Calculated properties

Calculations on a Ga atom (bonded to 4 O; 3.23 Å from the defect) at an O vacancy holding one H (charge -1; as H on metal; the missing O was bonded to 2 In and 2 Zn; nearest metals Zn at 1.7 Å, Zn at 1.9 Å, In at 2.4 Å, Zn at 2.5 Å and Ga at 3.2 Å) in amorphous mixed oxide of indium, gallium and zinc in the atomic proportions 3:1:1 with LAK on r²SCAN geometries (remark: such values missed their lab check; a learned potential made the glass; it may ionize in a larger cell; metals trap two of the electrons, and in HSE06 such forms are almost never as stable as charge +1; includes a lasting rearrangement of the glass) yield a ⁷¹Ga C_Q of 16.6 MHz. With LAK on r²SCAN geometries, we obtain for a Ga atom (bonded to 4 O; 3.47 Å from the defect) at an O vacancy (charge 0; the missing O was bonded to 3 Ga; nearest metals Ga at 1.5 Å, Ga at 1.7 Å, Ga at 2.5 Å, Ga at 3.3 Å and Ga at 3.5 Å) in amorphous mixed oxide of indium, gallium and zinc in the atomic proportions 1:4:1 (remark: such values missed their lab check; a learned potential made the glass) a ⁷¹Ga C_Q of 13.2 MHz. Calculations on a Ga atom (bonded to 4 O and 1 H; to 4 O without the defect; 1.81 Å from the defect) at an O vacancy holding one H (charge +1; as H on metal; the missing O was bonded to 3 Ga; nearest metals Ga at 1.8 Å, Ga at 1.9 Å, Ga at 2.8 Å, Ga at 3.5 Å and Ga at 3.7 Å) in amorphous Ga-Zn mixed oxide with a molar Ga-to-Zn ratio of 2:1 with LAK on r²SCAN geometries (remark: such values missed their lab check; a learned potential made the glass; includes a lasting rearrangement of the glass) yield a ⁷¹Ga C_Q of -28.4 MHz. Calculations on a Ga atom (bonded to 4 O at 1.81 to 1.87 Å) in amorphous Ga-Zn oxide (Ga:Zn = 1:1) (defect-free, quenched sample 3) with r²SCAN with semicore states (remark: such values missed their lab check; a learned potential made the glass) yield a ⁷¹Ga C_Q of 15.9 MHz. With LAK on r²SCAN geometries, we obtain for a Ga atom (bonded to 4 O at 1.78 to 1.90 Å) in amorphous In-Ga mixed oxide with a molar In-to-Ga ratio of 1:2 (undefected host, quenched structure no. 3) (remark: such values missed their lab check; a learned potential made the glass) a ⁷¹Ga C_Q of -27.9 MHz. With LAK on r²SCAN geometries, we obtain for a Ga atom (bonded to 5 O; 3.63 Å from the defect) at interstitial H (charge -1; as a hydroxyl; nearest metals In at 2.5 Å, Ga at 2.6 Å, Ga at 2.6 Å, In at 3.0 Å and Ga at 3.2 Å) in amorphous In-Ga mixed oxide with a molar In-to-Ga ratio of 1:5 (remark: such values missed their lab check; a learned potential made the glass; metals trap two of the electrons, and in HSE06 such forms are almost never as stable as charge +1) a ⁷¹Ga C_Q of 25.2 MHz. Calculations on a Ga atom (bonded to 4 O; 3.38 Å from the defect) at an O vacancy holding two H (charge +2; as one H on metal and a hydroxyl; the missing O was bonded to 2 In and 2 Ga; nearest metals Ga at 1.9 Å, Ga at 2.4 Å, In at 2.5 Å, In at 3.0 Å and In at 3.4 Å) in amorphous mixed oxide of indium, gallium and zinc in the atomic proportions 2:3:1 with DFT-r2SCAN (remark: such values missed their lab check; a learned potential made the glass; the sign means little, as η is near 1) yield a ⁷¹Ga C_Q of -19.6 MHz and a η (EFG) of 0.94. With DFT-r2SCAN, we obtain for a Ga atom (with a share of the trapped electrons; neighbours O at 1.84, 1.86 and 1.94 Å; nearest metal Zn at 2.65 Å; 1.41 Å from the defect) at an O vacancy (charge 0; the missing O was bonded to 1 In, 1 Ga and 2 Zn; nearest metals Ga at 1.4 Å, Zn at 1.6 Å, Zn at 1.7 Å, In at 2.7 Å and Zn at 3.3 Å) in amorphous mixed oxide of indium, gallium and zinc in the atomic proportions 5:1:6 (remark: such values missed their lab check; a learned potential made the glass) a ⁷¹Ga C_Q of 11.4 MHz and a η (EFG) of 0.53. Calculations on a Ga atom (bonded to 5 O at 1.90 to 1.99 Å) in amorphous In-Ga mixed oxide with a molar In-to-Ga ratio of 1:1 (undefected host, quenched structure no. 7) with LAK on r²SCAN geometries (remark: such values missed their lab check; a learned potential made the glass) yield a ⁷¹Ga C_Q of 19.9 MHz. Calculations on a Ga atom (bonded to 4 O; 3.57 Å from the defect) at an O vacancy (charge +2; the missing O was bonded to 1 In and 2 Ga; nearest metals Ga at 2.1 Å, Ga at 2.3 Å, In at 3.2 Å, In at 3.4 Å and Ga at 3.5 Å) in amorphous mixed oxide of indium, gallium and zinc in the atomic proportions 1:2:1 with HSE06 on r²SCAN geometries (remark: such values missed their lab check; a learned potential made the glass; the structure isn't a minimum in HSE06; includes a lasting rearrangement of the glass) yield a ⁷¹Ga C_Q of -9.8 MHz. With DFT-r2SCAN, we obtain for a Ga atom (bonded to 4 O; 3.80 Å from the defect) at an O vacancy (charge 0; the missing O was bonded to 1 Ga and 2 Zn; nearest metals Zn at 1.6 Å, Zn at 1.6 Å, Ga at 1.6 Å, Zn at 3.2 Å and Zn at 3.4 Å) in amorphous Ga-Zn mixed oxide with a molar Ga-to-Zn ratio of 1:5 (remark: such values missed their lab check; a learned potential made the glass) a ⁷¹Ga C_Q of 10.1 MHz and a η (EFG) of 0.39. With r²SCAN with semicore states, we obtain for a Ga atom (bonded to 4 O at 1.82 to 1.86 Å) (the 2nd highest in coupling of 3 such) in amorphous Ga-Zn oxide (Ga:Zn = 5:1) (defect-free, quenched sample 3) (remark: such values missed their lab check; a learned potential made the glass; the sign means little, as η is near 1) a ⁷¹Ga C_Q of 15.8 MHz. With LAK on r²SCAN geometries, we obtain for a Ga atom (neighbours O at 1.80, 1.83, 1.86 and 1.87 Å; nearest metal Zn at 3.13 Å; 2.27 Å from the defect) at interstitial H (charge +1; as a hydroxyl; nearest metals Ga at 2.3 Å, In at 2.6 Å, In at 2.8 Å, Ga at 3.1 Å and In at 3.2 Å) in amorphous mixed oxide of indium, gallium and zinc in the atomic proportions 2:1:1 (remark: such values missed their lab check; a learned potential made the glass; includes a lasting rearrangement of the glass) a ⁷¹Ga C_Q of 15.0 MHz and a η (EFG) of 0.05. Calculations on a Ga atom (bonded to 4 O; 2.86 Å from the defect) at interstitial H (charge -1; as a hydroxyl; nearest metals Zn at 2.6 Å, Zn at 2.7 Å, Ga at 2.7 Å, In at 2.8 Å and Ga at 2.9 Å) in amorphous mixed oxide of indium, gallium and zinc in the atomic proportions 1:3:2 with LAK on r²SCAN geometries (remark: such values missed their lab check; a learned potential made the glass; metals trap two of the electrons, and in HSE06 such forms are almost never as stable as charge +1) yield a ⁷¹Ga C_Q of 9.8 MHz. Calculations on a Ga atom (bonded to 5 O; 2.69 Å from the defect) at an O vacancy with one H 3.6 Å away (charge -1; as H on metal; the missing O was bonded to 3 In and 1 Ga; the metals nearest to the vacant site are Ga at 1.3 Å, In at 1.7 Å, In at 2.6 Å, In at 2.6 Å and In at 3.7 Å) in amorphous In-Ga mixed oxide with a molar In-to-Ga ratio of 3:1 with HSE06 on r²SCAN geometries (remark: such values missed their lab check; a learned potential made the glass; metals trap two of the electrons, and in HSE06 such forms are almost never as stable as charge +1; the sign means little, as η is near 1) yield a ⁷¹Ga C_Q of 16.2 MHz. Calculations on a Ga atom (bonded to 4 O at 1.80 to 1.88 Å) (the lower in coupling of 2 such) in amorphous Ga-Zn oxide (Ga:Zn = 1:2) (defect-free, quenched sample 3) with r²SCAN with semicore states (remark: such values missed their lab check; a learned potential made the glass) yield a ⁷¹Ga C_Q of -13.9 MHz.